First-principles data

Crystal	Space group	Case	Method	Remark	Result
SiHMe3 adsorbed on bare CoSi2(111), ending in a Si-Co-Si trilayer	-	coverage 0.91 per nm², reacted: split into SiC3H9 (on Co) and H (on Co and Si), 1 Si-H bond opened	vdW-DF2	not checked against measurements; other products may be lower	adsorption energy of the reacted state relative to the gas-phase molecule (negative if exothermic) -0.39 eV
gaseous ZrCl4(NH3)	-	name: amminetetrachlorozirconium	binary-encounter-Bethe (BEB) theory on Hartree-Fock orbitals with an ωB97M-V threshold	not checked against measurements; Hartree-Fock's electronic state may differ from DFT's	maximum total electron-impact ionization cross section 18.7 Å²; peak position of the electron-impact ionization cross section 73 eV
HfO2 (polar orthorhombic Pca2₁) doped with Gd on 6.25% of the cation sublattice and charge-balanced by vacancies on 1.56% of O sites	-	at zero stress, single quasirandom Hf30Gd2O63 supercell without domain walls, tensor axes: 1 long axis, 3 along P (P = 0 in fluorite)	LDA	not checked against measurements	C44 90 GPa; C55 88 GPa; C66 126 GPa
(10-10) face of GaN with one F adsorbed on each topmost Ga site and one H on each topmost N site	-	etch step *NH + HF(g) → F (on 1 Ga) + *NH-H (HF splitting its H-F bond), 0.99 nm² slab model	r2SCAN+rVV10	not checked against measurements	energy barrier from the adsorbed reactants to the transition state 1.69 eV; TS energy relative to isolated reactants 1.06 eV; E_a (reverse) 0.35 eV
Si–C bond cleavage in the SiC or SiCO cluster model Si(OH)3-CH2SiH3 by OH⁻ in aqueous solution	-	1 further explicit water, etchant at 1 mol/L, associative path	ωB97M-V/SMD//B3LYP-D4	this method missed its lab check; with so few waters the separated reactants lie too high, so the etchant seems too reactive	effective activation Gibbs energy at 25 °C (maximum rise above the lowest preceding minimum, reactants included) 88.0 kJ/mol; per-bond log10 TST rate (rate in s⁻¹) for 1 M etchant at T = 25 °C -2.6; log10 k_Eyring (second order, per bond, k in L mol⁻¹ s⁻¹, dilute limit, 25 °C) 1.4
SiCl3N(C(CH3)(NCH3))(CH3)* → SiCl2N(C(CH3)(NCH3))(CH3)* + Cl* on Si-terminated RhSi(011) (MnP-type, b < a < c)	-	-	rev-vdW-DF2	the saddle is mainly another motion than the bond's breaking	Si-Cl bond length in the transition state (breaking bond) 2.09 Å; modulus of the imaginary harmonic frequency of the transition structure on a rigid slab 89 cm-1; net Bader charge of the adsorbate at the transition state -0.37 e; zero-point vibrational energy correction to the forward reaction barrier -0.04 eV
ScGe2	Cmcm	averaged over orientations, single crystal with fully diffuse surfaces	PBEsol + a Boltzmann size-effect model	not checked against measurements; its bulk resistivity comes from a calculation that missed its lab check	film resistivity ρ at t = 5 nm, T = 295 K 30.2 uOhm cm; film resistivity ρ at t = 10 nm, T = 295 K 23.7 uOhm cm; film resistivity ρ at t = 20 nm, T = 295 K 20.3 uOhm cm; film resistivity ρ at t = 50 nm, T = 295 K 18.4 uOhm cm
the gas-phase dissociative ionization e⁻ + PH2(tBu) → PH(tBu)⁺ (rearranged) + H + 2 e⁻	-	-	CCSD(T)//ωB97X-D3(BJ)	not checked against measurements	thermodynamic energy threshold E_thr at 0 K 10.21 eV
the reaction SiI2CH3* → SiICH3* + I* on Si-terminated hexagonal MoSi2(10-11)	-	-	harmonic transition-state theory on rev-vdW-DF2	this method missed its lab check on barriers; the surface itself rearranges	log10 of the forward rate constant in s⁻¹ at 200 °C 11.3; log10 of the forward rate constant in s⁻¹ at 300 °C 11.6; log10 of the forward rate constant in s⁻¹ at 400 °C 11.8; log₁₀(k_−1/s⁻¹), reverse step, per site with θ = 1 for each reacting adsorbate, T = 300 °C 4.1
hydroxylated monoclinic HfO2(001), with 7.6 bridging OH per nm²	-	band of the O-H stretch of hydrogen-bonded OH bonded to two Hf (the higher in wavenumber of 2 such; one mode per cell) at the reacting site after the step O-H* + SiMe3(NMe2) → O-SiMe3* + HNMe2, 1.1 nm² cell	PBEsol	the product may have lower forms	mean bond length ⟨r⟩ of the stretching bonds 1.007 Å
interstitial hydrogen in amorphous indium gallium zinc oxide (In:Ga:Zn = 2:1:2)	-	site average	HISS	a learned potential made the glass; not checked against measurements; some of its traps are shallow in r2SCAN, and may ionise in a larger cell	energy of a hydroxyl with two nearby trapped electrons relative to the hydride in charge state -1 -0.34 eV
a-Al2O3 with a surface OH coverage of 7.2 per nm²	-	MoO2Cl2 adsorbed on a full inhibitor layer of isopropanol (bound by iPrOH + OH* → C3H7O* + H2O; 3.6 per nm²), less one molecule per cell,, in-plane cell area 1.11 nm², pressure of the gas 10 Pa	transition-state theory on r2SCAN+rVV10	not checked against measurements; one patch of a glass that a learned potential made; the slab has a lower form; with estimated vibrations	log10 of the equilibrium fractional coverage of the molecular (non-dissociated) precursor state at 400 °C, ignoring its reactions -4.4